DFT results

InP/Cd₀.₃₁₂₅Mg₀.₆₈₇₅S₀.₁₂₅Se₀.₈₇₅ heterojunction on InP(110) | HSE06 + SOC (remark: this method failed a lab check: barrier for electrons) | band offset CBM(Cd₀.₃₁₂₅Mg₀.₆₈₇₅S₀.₁₂₅Se₀.₈₇₅) − CBM(InP): 0.342 eV
LiAlO₂(100) covered by Au(001) | r2SCAN+rVV10 (remark: this method failed a lab check: a work of adhesion's change between two substrates) | contact angle θ: 127 °
R3̄m KLaS₂(101̄4) deposited on I4̄2d CdSnAs₂(110) | r2SCAN+rVV10 with HSE06 band edges | band offset VBM(KLaS₂) − VBM(CdSnAs₂): -1.91 eV | band offset CBM(KLaS₂) − CBM(CdSnAs₂): 1.35 eV
P6₃/mmc BN(0001) deposited on P6₃mc CdSe(0001)A | r2SCAN+rVV10 with HSE06 band edges | band offset VBM(BN) − VBM(CdSe): -1.48 eV | band offset CBM(BN) − CBM(CdSe): 2.58 eV
Pnma GeSe(100)/P6₃/mmc WSe₂(0001) | r2SCAN+rVV10 | work of separation (WoS): 0.41 J/m² | minimum interfacial distance: 3.44 Å | interface dipole (ID): 0.05 eV
Fddd TiSi₂(111)/P4̄m2 AlInP₂(100) [zincblende (110)] | r2SCAN+rVV10 | minimum interfacial distance: 2.26 Å | interface dipole (ID): -0.01 eV
I4/mmm NbPd₃(101)/R3̄c GaF₃(011̄2) interface | r2SCAN+rVV10 with HSE06 band edges (remark: this method failed a lab check: a barrier's change between two metals on one substrate) | n-type barrier height: 1.59 eV | p-type barrier height: 6.18 eV
Fm3̄m YSb(100)/Fddd RuAl₂(111) | r2SCAN+rVV10 (remark: this method failed a lab check: work of separation) | work of separation (WoS): 1.30 J/m²
F4̄3m ScPtSb(110) deposited on P2₁/c As₂Se₃(010) | r2SCAN+rVV10 with HSE06 band edges | band offset VBM(ScPtSb) − VBM(As₂Se₃): 1.29 eV | band offset CBM(ScPtSb) − CBM(As₂Se₃): 0.11 eV
In₀.₉₃₇₅Al₀.₀₆₂₅As₀.₈₇₅Sb₀.₁₂₅/AlₓGa₁₋ₓSb (x = 0.0625) heterojunction on InAs(001) | HSE06 + SOC | band offset CBM(Al₀.₀₆₂₅Ga₀.₉₃₇₅Sb) − CBM(In₀.₉₃₇₅Al₀.₀₆₂₅As₀.₈₇₅Sb₀.₁₂₅): 0.838 eV | band offset VBM(In₀.₉₃₇₅Al₀.₀₆₂₅As₀.₈₇₅Sb₀.₁₂₅) − VBM(Al₀.₀₆₂₅Ga₀.₉₃₇₅Sb): -0.440 eV | calculated band gap of In₀.₉₃₇₅Al₀.₀₆₂₅As₀.₈₇₅Sb₀.₁₂₅: 0.254 eV | calculated band gap of Al₀.₀₆₂₅Ga₀.₉₃₇₅Sb: 0.652 eV
Imma SiB₃(100)/P4₂/mnm FeGa₃(001) | r2SCAN+rVV10 | work of separation (WoS): 3.22 J/m² | minimum interfacial distance: 2.04 Å | interface dipole (ID): 0.92 eV
Pm3̄m HoTl(100)/P4₂/mbc PdSe(001) | r2SCAN+rVV10 | minimum interfacial distance: 2.57 Å | interface dipole (ID): -1.59 eV
Pm3̄m HfIr₃(111)/P3̄m1 HfS₂(0001) interface | r2SCAN+rVV10 with HSE06 band edges (remark: this method failed a lab check: a barrier's change between two metals on one substrate) | n-type barrier height: 0.24 eV | p-type barrier height: 1.61 eV
Fm3̄m Co₂MnSi(110)/Pnma YScO₃(100) interface | r2SCAN+rVV10 with HSE06 band edges (remark: this method failed a lab check: a barrier's change between two metals on one substrate) | n-type barrier height: 2.77 eV | p-type barrier height: 3.53 eV
1L-WS₂ contacted by Sc(101̄0) | r2SCAN+rVV10 with HSE06 band edges (remark: this method failed a lab check: a barrier's change between two contacts, against spectra) | n-type barrier height: 0.699 eV | p-type barrier height: 1.368 eV
Pm3̄m NiAl(110)/I4̄2d ZnGeAs₂(110) | r2SCAN+rVV10 | minimum interfacial distance: 2.41 Å | interface dipole (ID): 0.38 eV
In₀.₀₆₂₅Al₀.₈₁₂₅Ga₀.₁₂₅As/MgS heterojunction on Ge(110) | HSE06 + SOC (remark: this method failed a lab check: barrier for electrons) | band offset CBM(MgS) − CBM(In₀.₀₆₂₅Al₀.₈₁₂₅Ga₀.₁₂₅As): 0.218 eV
Pnma Ni₂Si(100)/Fm3̄m CaF₂(111) | r2SCAN+rVV10 | minimum interfacial distance: 1.99 Å | interface dipole (ID): 1.40 eV
KₓNa₁₋ₓNbO₃ (x = 0.5)/CaZrO₃ heterojunction on KTa₀.₂₅Nb₀.₇₅O₃(001) | a dielectric-dependent hybrid + SOC (remark: this method failed a lab check: barrier for electrons) | band offset CBM(CaZrO₃) − CBM(K₀.₅Na₀.₅NbO₃): 2.723 eV
P6₃/mmc InSe(0001) deposited on Fm3̄m GeTe(111) | r2SCAN+rVV10 with HSE06 band edges | band offset VBM(InSe) − VBM(GeTe): -1.17 eV | band offset CBM(InSe) − CBM(GeTe): -0.33 eV
P-31m Ta2N(11-2-1) on Cmcm SnSe(111) | r2SCAN+rVV10 | minimum interfacial distance: 2.42 Å | interface dipole (ID): 0.29 eV
I4₁/amd MoB(001)/P4mm PbTiO₃(100) | r2SCAN+rVV10 | minimum interfacial distance: 2.09 Å | interface dipole (ID): 1.04 eV
Pnma TiSi(001)/I4̄2d CdGeAs₂(110) | r2SCAN+rVV10 (remark: this method failed a lab check: work of separation) | work of separation (WoS): 1.53 J/m²
Fd3̄m Si(110)/F4̄3m SiC(110) | r2SCAN+rVV10 | work of separation (WoS): 3.45 J/m² | minimum interfacial distance: 1.88 Å | interface dipole (ID): 0.14 eV